Simulation summary

α-molybdenum ditelluride, point defect Pt_Mo by r2SCAN+rVV10 => Q_Bader(Pt), q = +2 -0.54 e, Q_Bader(Pt), q = +1 -0.54 e